Calculated properties

When an O atom (bonded to 3 In and 1 Zn; to 2 In and 1 Zn without the defect; 3.54 Å from the defect) at an O vacancy holding one H (charge -1; as H on metal; the missing O was bonded to 1 In and 3 Zn; nearest metals Zn at 2.2 Å, Zn at 2.2 Å, Zn at 2.2 Å, In at 2.3 Å and Zn at 2.7 Å) in amorphous In-Zn-O with In:Zn = 1:1 is calculated with HSE06 on r²SCAN geometries (remark: such values missed their lab check; a learned potential made the glass; it may ionize in a larger cell; metals trap two of the electrons, and in HSE06 such forms are almost never as stable as charge +1), the ¹⁷O quadrupolar coupling constant C_Q is 2.76 MHz.
We ran HISS on a Si vacancy near the interface of HfO2/SiO2 on Si(110) (0.8 Å into the Si from interface 1, the upper (110) face of Si against SiO2, at a site bonded to 1 O + 3 Si) (remark: one site in one model; one charge is only metastable; includes a wider rearrangement of the stack; the same calculation in HSE06 missed its lab check) and found that its +2/+1 CTL with respect to the VBM of Si is -0.05 eV.
When the ligand transfer O* + CF4 → O-CF3* + F*, which hands F to a top Zr atom (originally bonded to 6 O) on bare monoclinic ZrO2(-111) (1.33 nm² cell) is calculated with transition-state theory on RPBE//r²SCAN+rVV10 (remark: not checked against measurements), the log10 r (r in s⁻¹ per free site) from the gas phase at 1 Torr, 150 °C is -26.0, the log10 r (r in s⁻¹ per free site) from the gas phase at 1 Torr, 250 °C is -20.6 and the log10 r (r in s⁻¹ per free site) from the gas phase at 1 Torr, 350 °C is -16.9.
When a vacancy of Si next to interstitial H in 3C-SiC (F-43m) (3C polytype, charge -1, C3v symmetry, local vibrational mode: the highest of 2, mainly a stretch of C-H) is calculated with PBEsol at r²SCAN's lattice, the wave number within the harmonic approximation is 2883 cm⁻¹.
When the point defect Mn_i in zinc-blende Si0.5Ge0.5 (an ordered alloy, charge 0, spin 3/2, about C3v symmetry, nucleus: Mn with 4 Si at 2.43 to 2.53 Å and 6 Ge at 2.77 to 2.86 Å, part of the defect and with the most spin) is calculated with HSE06 hybrid DFT (remark: transition-metal guests' couplings missed their lab check; the ground state is unsure; the orbital term is left out, and may be large), the isotropic hyperfine constant a of ⁵⁵Mn is -145 MHz and the ⁵⁵Mn anisotropic hyperfine coupling b (A∥ = a + 2b) is 9.63 MHz.
When a surface Zn atom (bonded to 3 O, and to O of the adsorbate; level with the adsorbate-free surface's top heavy atom; Zn-O 1.90 to 1.99 Å, Zn-adsorbate O 1.98 Å) beside reacted HCOOH (split into CHO2 (on Zn) and H (on O)) on unfunctionalized (10-10) face of ZnO in the wurtzite structure (coverage = 0.75/nm2) is calculated with HSE06 ΔSCF on r²SCAN+rVV10 geometries (remark: other products may be lower), the Zn 2p3/2 binding energy shift relative to the substrate peak is 0.02 eV.
When an O atom (bonded to 3 Ga; 3.67 Å from the defect) at interstitial H (charge +1; as a hydroxyl; nearest metals In at 2.4 Å, In at 2.4 Å, In at 3.0 Å, Ga at 3.1 Å and Ga at 3.1 Å) in amorphous In-Ga-O with In:Ga = 2:1 is calculated with LAK on r²SCAN geometries (remark: such values missed their lab check; a learned potential made the glass), the ¹⁷O quadrupolar coupling constant C_Q is 4.65 MHz.
We ran r²SCAN+rVV10 on a C atom (in C4H10AlO; bonded to 3 H and Al) of reacted AlMe2(OiPr) (split into C4H10AlO (on Ga and O) and CH3 (on Ga)) on pristine β-Ga2O3(010) (coverage = 0.73/nm2) (remark: the surface is metastable, as it has a lower form; other products may be lower) and found that its minimum bond distance r_min(C–H) is 1.09 Å, its longest C–H bond length is 1.10 Å, its d_C-Al is 1.95 Å and its vertical position with respect to the top non-H surface atom prior to adsorption is 2.8 Å.
We ran LAK on r²SCAN geometries on an In atom (bonded to 5 O; to 6 O without the defect; 2.58 Å from the defect) at an O vacancy (charge +2; the missing O was bonded to 2 In and 2 Zn; nearest metals Zn at 2.1 Å, In at 2.2 Å, In at 2.6 Å, Zn at 2.8 Å and Zn at 3.1 Å) in amorphous In-Ga-Zn-O (In:Ga:Zn = 5:1:6) (remark: such values missed their lab check, which had only other elements; a learned potential made the glass) and found that its ¹¹⁵In nuclear quadrupole coupling constant (C_Q) is 229 MHz.
We ran GGA-PBEsol on IrAl3 (P6_3/mmc) (Na3As prototype, [2-1-10] tensile loading, all other stresses zero) and found that its true axial stress σ_t under 1% tensile strain is 0.93 GPa and its true axial stress σ_t under 2.5% tensile strain is 2.69 GPa.
We ran CCSD(T)//ωB97X-D3(BJ) on gaseous Sc(tBu)Cl2 (name: (tert-butyl)dichloroscandium) (remark: not checked against measurements) and found that its IP_vert is 8.44 eV, its adiabatic ionisation potential (AIP) for forming the rearranged cation is 7.73 eV, its vertical electron affinity is 0.66 eV, its electron affinity (adiabatic) is 1.11 eV and its negative-ion vertical detachment energy is 1.52 eV.
When the gas-phase protolysis Mo((CH3)3CN)2(N(CH3)2)2 + HI → Mo((CH3)3CN)2(N(CH3)2)I + HN(CH3)2 is calculated with collision theory for hard spheres 5 Å across (remark: not checked against measurements; no saddle was found, and the real rate may be far lower), the upper-bound log₁₀[k_∞(100 °C)/(cm³ molec⁻¹ s⁻¹)] is -9.6, the upper-bound log₁₀[k_∞(200 °C)/(cm³ molec⁻¹ s⁻¹)] is -9.6, the upper-bound log₁₀[k_∞(300 °C)/(cm³ molec⁻¹ s⁻¹)] is -9.5 and the upper-bound log₁₀[k_∞(400 °C)/(cm³ molec⁻¹ s⁻¹)] is -9.5.
When the ligand redistribution Ti(CH3)Cl3(g) + Al(C2H5)3(g) → Ti(C2H5)Cl3(g) + Al(C2H5)2(CH3)(g) is calculated with ωB97M-V//ωB97X-D3(BJ), the Eckart κ(T) for the highest transition state at T = 100 °C is 1, the Eckart κ(T) for the highest transition state at T = 200 °C is 1, the Eckart κ(T) for the highest transition state at T = 300 °C is 1 and the Eckart κ(T) for the highest transition state at T = 400 °C is 1.
We ran r2SCAN meta-GGA on titanium disilicide (TiSi2) (P6_222) (C40-type, sheared along [-12-1-3] on the (11-21) plane, remaining stresses relaxed to zero) and found that its energy increase ΔE relative to the unsheared crystal at 21% shear strain is 183.2 meV atom⁻¹, its energy increase ΔE relative to the unsheared crystal at 24.5% shear strain is 234.0 meV atom⁻¹, its energy increase ΔE relative to the unsheared crystal at 26.2% shear strain is 260.1 meV atom⁻¹ and its energy increase ΔE relative to the unsheared crystal at 28% shear strain is 286.3 meV atom⁻¹.
When the band of the wag of H bonded to Mo and Si (one mode per cell) at the reacting site before the step SiH3* → SiH2* + H* (earlier: SiH4 dissociates at its bond to H) on pristine Mo(110) slab (1.1 nm² surface cell) is calculated with rev-vdW-DF2 (remark: not checked against measurements), the out-of-plane IR intensity per cell is 0.0 km/mol.
When Ge on Ga's site with added H near the interface of Al2O3 on cation-terminated In0.5Ga0.5As(001) (distance into In0.5Ga0.5As from interface 1: 3.6 Å (upper cation-terminated (001) face of In0.5Ga0.5As, Al2O3 overlayer)) is calculated with TASK (remark: one site in one model; a metastable level in HSE06; the passivant doesn't stay bonded at the defect; includes a wider rearrangement of the stack; the same calculation in HSE06 missed its lab check), the thermodynamic charge transition level ε(+2/+1) referenced to the In0.5Ga0.5As valence band maximum is 0.78 eV.
We ran ωB97M-V/SMD//B3LYP-D4 with no outer waters on [Au(NH2OH)2]⁺ in aqueous solution (linear, singlet, ligand bound by 2 amine N, protonated at O on N ×2; ligand, in any protonation state: hydroxylamine) and found that its highest occupied MO energy is -9.983 eV, its LUMO level (possibly a diffuse orbital) is 0.899 eV, its continuum solvation free energy ΔG_solv is -285.3 kJ/mol and its dipole moment about the center of mass is 3.65 D.
We ran HSE06 hybrid DFT on the (H_i + Zr_La) complex in hexagonal lanthana (P-3m1) (most stable geometry for each charge state) (remark: not checked against measurements) and found that its lowest principal elastic dipole moment at charge 0 (positive sign: defect expands the lattice) is -2.2 eV, its intermediate eigenvalue of the elastic dipole tensor in charge state 0 (positive for lattice expansion) is 0.6 eV and its maximum eigenvalue of the elastic dipole tensor P_ij for q = 0 (positive = expansive) is 4.6 eV.
When the reaction GeH3(g) + H* → GeH4(g) (abstraction by a radical) at a surface Sn atom next to Ge on H-covered Ge(001)-2×1 (2.56 nm² cell) is calculated with HSE06-D3(BJ)//r²SCAN+rVV10 (remark: not checked against measurements), the E(separated products) − E(separated reactants) is -0.91 eV, the pre-desorption reaction energy, from separated reactants to adsorbed products is -1.14 eV and the desorption energy of the gaseous product is 0.24 eV.
We ran rev-vdW-DF2 on CH3 on aluminum-terminated D0₂₃-structured ZrAl3(110) and found that its shortest C–Al bond length between adsorbate and surface is 2.00 Å and its carbon–hydrogen bond length in the adsorbate is 1.10 Å.
When a surface Al atom (bonded to 3 N, and to Cl of the adsorbate; 0.1 Å below the adsorbate-free surface's top heavy atom; one of 3 alike) beside reacted Si2Cl6 (split into Cl4Si2 (on Al and N) and 2 × Cl (on Al)) on clean AlN(10-10) surface (coverage = 1.08/nm2) is calculated with r²SCAN ΔSCF on r²SCAN+rVV10 geometries (remark: its lab check passed, but had no case like this; other products may be lower), the Al 2p3/2 binding energy shift relative to the substrate peak is 0.58 eV, the initial-state contribution to the substrate-referenced aluminum 2p3/2 binding-energy shift is 0.48 eV and the Al 2p3/2 XPS shift due to final-state effects, measured from the substrate's own peak is 0.10 eV.
We ran rev-vdW-DF2 on COH* → CO* + H* on Rh(100) (remark: this method missed its lab check) and found that its forward barrier E_a,fwd, referenced to the adsorbed reactant is 0.95 eV.
We ran r²SCAN on r²SCAN+rVV10 geometries on an N atom (bonded to 2 C and Ti) of intact adsorbed Ti(NMe2)4 on pristine tungsten (110) substrate (coverage = 0.88/nm2) (remark: at best metastable, as a reacted form is lower) and found that its ground-state q_Bader(N) is -1.23 e.
We ran PBEsol ΔSCF on r²SCAN+rVV10 geometries on a surface As atom (bonded to Ga, and to F and Cl of the adsorbate; 2.0 Å above the adsorbate-free surface's top heavy atom) beside reacted ClF3 (split into Cl (on As), F (on As) and 2 × F (on Ga)) on clean GaAs(110) surface (coverage = 0.74/nm2) (remark: its lab check passed, but had no case like this; its calibration, in a metal, may not carry over; other products may be lower) and found that its binding energy E_b of the arsenic 3d5/2 level with respect to the vacuum level of the surface without adsorbates (calibrated to one measured line) is 47.76 eV.
We ran r2SCAN meta-GGA on monoclinic (P21/c) HfO2 with Y on 6.25% of the cation sites and Ta on 6.25% of the cation sites (clamped to the polar phase's (001) plane at -2% biaxial strain, in its own lowest orientation, one quasi-random Hf28Y2Ta2O64 cell) (remark: not checked against measurements) and found that its energy referenced to the polar Pca21 film is -44.3 meV per formula unit.
We ran r²SCAN on HSE06 geometries on the (V_Ge + C_Ge) complex in germanium (Ge) (at the measured lattice, charge -1, spin 1/2, about Cs symmetry, nucleus: C with 3 Ge at 1.99 to 2.00 Å, part of the defect and with the most spin) (remark: sensitive to the k-mesh; in a test radical the isotropic part was over 25% off the all-electron value) and found that its A_iso(¹³C) is 140 MHz and its dipolar ¹³C hyperfine coupling constant T (A∥ = a_iso + 2T) is 51.7 MHz.
When the bound B–vacancy pair, with the vacancy on the Ta site, in tantalum disilicide (TaSi2) (P6_222) is calculated with PBEsol on rescaled r²SCAN geometries (remark: not checked against measurements), the base-10 logarithm of the number of vacancies per host atom needed to bind half of the boron atoms at 100 °C is -8.4, the base-10 logarithm of the number of vacancies per host atom needed to bind half of the boron atoms at 400 °C is -5.1 and the base-10 logarithm of the number of vacancies per host atom needed to bind half of the boron atoms at 800 °C is -3.6.
We ran ωB97M-V//ωB97X-D3(BJ) on the gas-phase dissociative ionization e⁻ + SnCl2(NMe2) → SnCl2 + NMe2⁺ (rearranged) + 2 e⁻ (remark: not checked against measurements) and found that its 0 K thermochemical limit for the reaction is 6.79 eV.
We ran rev-vdW-DF2 on r²SCAN+rVV10 geometries on the reaction Se-Se + HF → Se-F + H-Se of one molecule with one Se-Se bond in amorphous phase of As2Se3 (for the bond with the lowest-lying transition state identified) (remark: barely checked against measurements; a learned potential made the glass; probably about 0.2 eV too low, to judge by coupled cluster on molecules; the attacked bond doesn't fully break; a higher saddle may lie on the way) and found that its activation barrier ΔE‡ referenced to the molecule's most stable precursor state at the bond is 1.64 eV.
When the (Cd_Ga + B_Ga) complex in gallium(III) nitride (GaN) (charge -1, C1 symmetry, local vibrational mode: the highest of 7, mainly a stretch of N-B) is calculated with r2SCAN meta-GGA, the ¹¹B→¹⁰B isotope shift of the harmonic frequency for the defect's B atom is 22.2 cm⁻¹ and the isotopic shift in harmonic frequency on replacing ¹⁴N with ¹⁵N at a site 1.57 Å from the defect's B is -6.9 cm⁻¹.
When Zn on Al's site near the interface of amorphous Al2O3 on amorphous In3GaZn2O8 (0.3 Å into the amorphous In3GaZn2O8 from interface 1, at a site bonded to 5 O) is calculated with HSE06 hybrid DFT (remark: one site in one model; involves a charge at which the stack's own anions bond to each other; not converged with the cell's size; this method missed its lab check), the defect effective U parameter centered on charge state 0 is -0.07 eV.
We ran r²SCAN molecular dynamics on one impact of a neutral 25 eV Ar atom on α-quartz SiO2(0001) with 9.7 geminal silanols per nm² after substituting F for 9.7 OH per nm² (impinging along the normal, aimed 0.1 Å from the highest Si, with the line 0.91 Å from an F atom 1.3 Å over the top and 0.10 Å from an Si atom in the top level, surface at 0 K, depths below the host's highest atom (above it negative)) (remark: one trajectory, not a mean) and found that its projectile nearest-neighbour distance after 1.2 fs is 3.25 Å, its projectile nearest-neighbour distance after 7.1 fs is 2.64 Å, its projectile nearest-neighbour distance after 13 fs is 2.06 Å, its projectile nearest-neighbour distance after 20.4 fs is 1.67 Å, its projectile nearest-neighbour distance after 29.8 fs is 1.93 Å and its projectile nearest-neighbour distance after 44.2 fs is 2.00 Å.